First-principles data

BN (F-43m), vacancy of B, charge -1, spin 1, about Cs symmetry, nucleus: B with 4 N at 1.49 to 1.58 Å, 3.06 Å from the atom with the most spin
functional: DD-PBE0 on HSE06 geometries
isotropic ¹¹B hyperfine coupling a: -6.03 MHz
axial ¹¹B hyperfine coupling b (A∥ = a + 2b): 0.83 MHz
quadrupole coupling eQVzz/h of ¹¹B: -0.86 MHz
net spin on the atom (in its Voronoi cell): -0.006 electrons

diamond cubic elemental silicon, pair made of a B substitutional and interstitial Cr (B_Si–Cr_i), charge 0, spin 5/2, about C3v symmetry, nucleus: B with 4 Si at 2.07 to 2.17 Å and 1 Cr at 2.25 Å, part of the defect, 2.25 Å from the atom with the most spin
functional: PBEsol on HSE06 geometries
isotropic ¹¹B hyperfine coupling a: -2.56 MHz
axial ¹¹B hyperfine coupling b (A∥ = a + 2b): 0.54 MHz
quadrupole coupling eQVzz/h of ¹¹B: -0.69 MHz
net spin on the atom (in its Voronoi cell): 0.104 electrons

alpha-quartz germanium(IV) oxide, B at the Ge position (BGe), charge 0, spin 1/2, about C1 symmetry, nucleus: B with 3 O at 1.37 to 1.38 Å, part of the defect, 2.53 Å from the atom with the most spin
functional: DD-PBE0 on HSE06 geometries
isotropic ¹¹B hyperfine coupling a: -0.15 MHz
axial ¹¹B hyperfine coupling b (A∥ = a + 2b): 1.29 MHz
quadrupole coupling eQVzz/h of ¹¹B: 3.44 MHz
net spin on the atom (in its Voronoi cell): -0.002 electrons

alpha-quartz silicon(IV) oxide, pair made of B at the Si position and C at the O position (BSi–CO), charge 0, spin 1/2, about C1 symmetry, nucleus: B with 2 O at 1.35 to 1.36 Å and 1 C at 1.55 Å, part of the defect, 1.55 Å from the atom with the most spin
functional: DD-PBE0 on HSE06 geometries
isotropic ¹¹B hyperfine coupling a: -37.7 MHz
axial ¹¹B hyperfine coupling b (A∥ = a + 2b): 1.85 MHz
quadrupole coupling eQVzz/h of ¹¹B: 4.25 MHz
net spin on the atom (in its Voronoi cell): 0.009 electrons

wurtzite gallium mononitride, B at the Ga position (BGa), charge +1, spin 1/2, about C3v symmetry, nucleus: B with 3 N at 1.53 Å, part of the defect, 2.75 Å from the atom with the most spin
functional: DD-PBE0 on HSE06 geometries
isotropic ¹¹B hyperfine coupling a: -0.09 MHz
axial ¹¹B hyperfine coupling b (A∥ = a + 2b): 0.60 MHz
quadrupole coupling eQVzz/h of ¹¹B: 3.63 MHz
net spin on the atom (in its Voronoi cell): -0.001 electrons

zinc-blende SiGe, interstitial B (B_i), an ordered alloy, charge 0, spin 1/2, about Cs symmetry, nucleus: B with 2 Si at 1.95 to 1.96 Å and 1 Ge at 1.98 Å, part of the defect, 1.98 Å from the atom with the most spin
functional: DD-PBE0 on HSE06 geometries
remark: this charge is never the stable one; rough, as it's sensitive to the k-mesh
isotropic ¹¹B hyperfine coupling a: 0.71 MHz
axial ¹¹B hyperfine coupling b (A∥ = a + 2b): 1.39 MHz

β-trisilicon tetranitride (No. 176), pair made of B at the Si position and P at the Si position (BSi–PSi), charge +1, spin 1/2, about C1 symmetry, nucleus: B with 4 N at 1.56 to 1.71 Å, part of the defect, 1.71 Å from the atom with the most spin
functional: HSE06
remark: in a test radical the isotropic part was over 25% off the all-electron value
isotropic ¹¹B hyperfine coupling a: -14.6 MHz
axial ¹¹B hyperfine coupling b (A∥ = a + 2b): 1.75 MHz

4H-carborundum, pair made of B at the Si position and B at the Si position (BSi–BSi), 4H polytype, charge -1, spin 1/2, on the hexagonal site of Si and the hexagonal site of Si, about C1 symmetry, nucleus: B with 4 C at 1.67 to 1.79 Å, part of the defect, 1.67 Å from the atom with the most spin
functional: DD-PBE0 on HSE06 geometries
isotropic ¹¹B hyperfine coupling a: -18.1 MHz
axial ¹¹B hyperfine coupling b (A∥ = a + 2b): 1.54 MHz
quadrupole coupling eQVzz/h of ¹¹B: -0.56 MHz
net spin on the atom (in its Voronoi cell): -0.002 electrons

monoclinic hafnium(IV) oxide (No. 14), B at the Hf position (BHf), charge +1, spin 1, about C1 symmetry, nucleus: B with 3 O at 1.36 to 1.40 Å and 1 Hf at 2.55 Å, part of the defect, 3.08 Å from the atom with the most spin
functional: HSE06
remark: a lower, rearranged state exists; in a test radical the isotropic part was over 25% off the all-electron value
isotropic ¹¹B hyperfine coupling a: -0.18 MHz
axial ¹¹B hyperfine coupling b (A∥ = a + 2b): -0.33 MHz

orthorhombic Si2N2O (disilicon dinitride oxide) (No. 36), B at the Si position (BSi), charge 0, spin 1/2, about C1 symmetry, nucleus: B with 1 O at 1.45 Å and 3 N at 1.56 to 1.70 Å, part of the defect, 1.7 Å from the atom with the most spin
functional: HSE06
remark: in a test radical the isotropic part was over 25% off the all-electron value
isotropic ¹¹B hyperfine coupling a: -11.5 MHz
axial ¹¹B hyperfine coupling b (A∥ = a + 2b): 1.69 MHz

diamond (carbon), pair made of a B substitutional and a single vacancy (BC–VC), charge -1, spin 1, about C3v symmetry, nucleus: B with 3 C at 1.57 Å, part of the defect, 2.58 Å from the atom with the most spin
functional: DD-PBE0 on HSE06 geometries
isotropic ¹¹B hyperfine coupling a: -11.0 MHz
axial ¹¹B hyperfine coupling b (A∥ = a + 2b): -1.76 MHz
quadrupole coupling eQVzz/h of ¹¹B: 4.21 MHz
net spin on the atom (in its Voronoi cell): -0.066 electrons

germanium-I, pair made of a B substitutional and a single vacancy (BGe–VGe), at the measured lattice, charge 0, spin 1/2, about Cs symmetry, nucleus: B with 3 Ge at 2.08 Å, part of the defect, 4.39 Å from the atom with the most spin
functional: PBEsol on HSE06 geometries
remark: sensitive to the k-mesh
isotropic ¹¹B hyperfine coupling a: 4.53 MHz
axial ¹¹B hyperfine coupling b (A∥ = a + 2b): 1.10 MHz
quadrupole coupling eQVzz/h of ¹¹B: 2.74 MHz
net spin on the atom (in its Voronoi cell): 0.021 electrons